crystal, system, functional, remark, result
clean W(110), "reaction C2H5S* + H2 → EtSH + H* at a full inhibitor layer of ethanethiol (bound by EtSH → C2H5S* + ½ H2; 6.1 per nm²), 1.48 nm² surface unit cell", RPBE//r²SCAN+rVV10, r2SCAN+rVV10 missed its lab check on layers' densities and losses, ΔE_r for non-interacting reactants going to non-interacting products 0.37 eV
amorphous Al2O3 film surface with an areal OH density of 7.2/nm², "reaction C5H7O2* + H2O → Hacac + OH* at a full inhibitor layer of acetylacetone (enol) (bound by Hacac + OH* → C5H7O2* + H2O; 3.6 per nm²), 1.11 nm² surface unit cell", optB88-vdW//r²SCAN+rVV10, r2SCAN+rVV10 missed its lab check on layers' densities and losses; one patch of a glass that a learned potential made; the gaseous product is hardly bound there; the slab has a lower form, energy of the adsorbed products relative to the separated reactants 0.34 eV
amorphous SiO2 with 4.1 OH per nm², "reaction O-[C10H23Si]* + HfCl4 → O-HfCl3* + [C10H23Si]Cl at a full inhibitor layer of (dimethylamino)dimethyl(octyl)silane (bound by SiMe2(nOct)(NMe2) + H* → SiC10H23* + C2H7N; 2.8 per nm²), 1.45 nm² cell", HSE06-D3(BJ)//r²SCAN+rVV10, not checked against measurements; one patch of a glass that a learned potential made; the slab has a lower form, energy of the adsorbed products relative to the separated reactants 1.27 eV; ΔE_r for non-interacting reactants going to non-interacting products 0.79 eV
amorphous HfO2 film surface with an areal OH density of 6.7/nm², "reaction O-H* + Hf(MeCp)2Me(OMe) → O-Hf(MeCp)2(OMe)* + CH4 (Hf(MeCp)2Me(OMe) = methoxo(methyl)bis(methylcyclopentadienyl)hafnium) at a full inhibitor layer of ethanol (bound by EtOH + OH* → C2H5O* + H2O; 5.9 per nm²), 1.19 nm² surface unit cell", ωB97M-V//r²SCAN+rVV10, "not checked against measurements; a surface atom is drawn up, over an unknown barrier; one patch of a glass that a learned potential made", energy of the adsorbed products relative to the separated reactants -0.17 eV; ΔE_r for non-interacting reactants going to non-interacting products 0.06 eV
"Mo(110)-(2×1)-O (0.5 ML, threefold hollow sites)", "reaction Ru(tmm)(CO)3 → RuC6H6O2* + CO* (Ru(tmm)(CO)3 = tricarbonyl(trimethylenemethane)ruthenium), 1.12 nm² surface unit cell", optB88-vdW//r²SCAN+rVV10, not checked against measurements, energy of the adsorbed products relative to the separated reactants -0.88 eV
"amorphous MoO3 with 4.1 OH per nm² (a model of molybdenum's native oxide), carrying the product of O-H* + MoO2(acac)2 → O-MoO2(acac)* + Hacac", "reaction MoO2(acac)* + H2 → (MoO2(acac)·H2)* (with its H-H bond parted), 1.46 nm² surface unit cell", r²SCAN+rVV10, not checked against measurements; one patch of a glass that a learned potential made; the precursor's own reaction is doubtful, energy of the adsorbed products relative to the separated reactants -0.44 eV
"Ru(0001)-(2×2)-O (0.25 ML, hcp sites)", "reaction Hf(OtBu)4 → Hf(OtBu)3* + OtBu* (Hf(OtBu)4 = tetrakis(tert-butoxo)hafnium), 1.76 nm² surface unit cell", RPBE//r²SCAN+rVV10, not checked against measurements, reaction energy to the adsorbed products relative to the separated reactants (annealed surface) 1.77 eV
"non-crystalline RuO2 skin on Ru(0001) carrying 3.8 OH groups per nm² (native oxide of ruthenium, modelled)", "reaction C3H9OSi* + H2O → C3H10OSi + OH* at a full inhibitor layer of (dimethylamino)trimethylsilane (bound by SiMe3(NMe2) + H* → SiC3H9* + C2H7N; 2.5 per nm²), 1.57 nm² surface unit cell", RPBE//r²SCAN+rVV10, r2SCAN+rVV10 missed its lab check on layers' densities and losses; a structure isn't fully relaxed; its electronic state is in doubt; one patch of a glass that a learned potential made, energy of the adsorbed products relative to the separated reactants 0.83 eV; by-product desorption energy -1.49 eV
a-Si3N4 with an areal density of 4.3 per nm² for NH2 and 4.3 per nm² for NH, "reaction CCTBA → Co2(CO)5(C6H10)* + CO (CCTBA = dicobalt hexacarbonyl tert-butylacetylene), 1.16 nm² surface unit cell", optB88-vdW//r²SCAN+rVV10, not checked against measurements; its edge-sharing tetrahedra may be unusually reactive; one patch of a glass that a learned potential made; the reference surface relaxed to a lower form; the slab has a lower form, energy of the adsorbed products relative to the separated reactants -0.46 eV; ΔE_r for non-interacting reactants going to non-interacting products -0.15 eV; by-product desorption energy 0.31 eV
bare cubic-phase TaN(100) with a distortion, "reaction C4H12NSi* → CH3* + C3H9NSi* at a full inhibitor layer of bis(dimethylamino)dimethylsilane (bound by SiMe2(NMe2)2 → SiC4H12N* + C2H6N*; 1.3 per nm²), 1.54 nm² surface unit cell", optB88-vdW//r²SCAN+rVV10, r2SCAN+rVV10 missed its lab check on layers' densities and losses; a structure isn't fully relaxed; its electronic state is in doubt; the ideal slab's distortion is peculiar to this cell; the products may lie far above their lowest places, reaction energy with products adsorbed 0.48 eV
hydroxylated (0001) face of hexagonal La2O3 at an areal OH density of 10.0 nm⁻², "reaction Ru(tmm)(CO)3 → RuC7H6O3* (in which the surface's O-H bond parts; Ru(tmm)(CO)3 = tricarbonyl(trimethylenemethane)ruthenium) at a full inhibitor layer of aniline (bound by aniline + OH* → C6H6N* + H2O; 3.3 per nm²), 1.20 nm² surface unit cell", r²SCAN+rVV10, "not checked against measurements; includes a rearrangement of the surface; other bonds change too; the inhibitors move aside, over an unknown barrier; the slab has a lower form; the surface has many forms, and lower ones may exist", energy of the adsorbed products relative to the separated reactants -0.56 eV
bare TiN(100) slab, "reaction SiMe2(C2H4CF3)(NMe2) → SiMe2(C2H4CF3)* + NMe2* (SiMe2(C2H4CF3)(NMe2) = (dimethylamino)dimethyl(3,3,3-trifluoropropyl)silane), 1.16 nm² surface unit cell", rev-vdW-DF2//r²SCAN+rVV10, not checked against measurements, energy of the adsorbed products relative to the separated reactants -0.32 eV
clean Cu(111), "reaction C6H5S* + H2 → PhSH + H* at a full inhibitor layer of benzenethiol (bound by PhSH → C6H5S* + ½ H2; 5.4 per nm²), 1.48 nm² surface unit cell", r²SCAN+rVV10, this method missed its lab check on layers' densities and losses, "energy of the adsorbed products relative to the separated reactants 0.41 eV; ΔE_r for non-interacting reactants going to non-interacting products 1.31 eV; ΔE, separated reactants → separated products, annealed surface 0.89 eV; by-product desorption energy 0.90 eV"
"hydroxylated monoclinic ZrO2(-111), with 4.5 bridging OH per nm², carrying the product of O-H* + Ru(cymene)(chd) → O-Ru(cymene)(chd·H)*", "reaction Ru(cymene)(chd·H)* + H2 → Ru(chd·H)(H2)* + cymene (with the co-reactant's H-H bond parted), 1.33 nm² surface unit cell", HSE06-D3(BJ)//r²SCAN+rVV10, not checked against measurements, ΔE_r for non-interacting reactants going to non-interacting products 1.96 eV
4H-SiC(0001) slab with every top-layer silicon atom terminated by one OH group, "reaction O-H* + RuCp2 → O-Ru(C5H5)* + CpH (RuCp2 = bis(cyclopentadienyl)ruthenium), 0.98 nm² surface unit cell", ωB97M-V//r²SCAN+rVV10, not checked against measurements; on the hexagonally stacked one of this polytype's two terraces, energy of the adsorbed products relative to the separated reactants 1.11 eV; ΔE_r for non-interacting reactants going to non-interacting products 1.54 eV; by-product desorption energy 0.43 eV
Si0.5Ge0.5(100)-(2×1) slab with one H adsorbed on each atom of the surface dimers, "reaction MoOCl4 → MoCl4* + O*, 1.22 nm² surface unit cell", rev-vdW-DF2//r²SCAN+rVV10, not checked against measurements; one random arrangement of the alloy; other bonds change too, reaction energy to the adsorbed products relative to the separated reactants (annealed surface) -0.97 eV